Formula  Space group  System  Method  Remark  Isotropic hyperfine parameter a for ²⁷Al [MHz]  Axial part b of the aluminum-27 hyperfine interaction (A∥ = A_iso + 2b) [MHz]
α-Al2O3  R-3c, no. 167  Ir interstitial defect, charge +2, spin 1/2, about Ci symmetry, nucleus: Al with 6 O at 1.78 to 2.15 Å, 2.29 Å from the atom with the most spin, mean of 2 alike  HSE06  the isotropic part lacks core polarization  -10.7  0.84